First-principles data

crystal  system  method  remark  result
4H-SiC  nitrogen-nitrogen pair (Nᵢ–N_C), C site with quasi-cubic stacking, spin magnetic moments of 1 μB in the +1 charge state and 0 μB in the 0 charge state, with the 0 state in a metastable atomic configuration  DD-r2SCAN  it has rearranged away from the named sites  (0/+1) thermodynamic transition level above the valence band edge 1.73 eV; (0/+1) thermodynamic transition level below the conduction band edge 1.78 eV
adsorbate-free Mo(110)  Cl atom (bonded to Si) of intact adsorbed SiMeCl3, surface coverage 0.89 nm⁻²  r2SCAN ΔSCF on r2SCAN+rVV10 geometries  not checked against measurements; at best metastable, as a reacted form is lower  initial-state part of the Cl 2p3/2 shift (relative to Cl bonded to Si in gaseous SiMeCl3, after adding the adsorbate-free surface's work function) 1.15 eV